Simulation summary

crystal, method, minimum bond length from adsorbed-species carbon to surface ruthenium [Å], minimum bond length from adsorbed-species hydrogen to surface ruthenium [Å], maximum C–H bond distance in the adsorbate [Å]
CH₂ on Ru(101̄5), rev-vdW-DF2, 2.07, 1.94, 1.18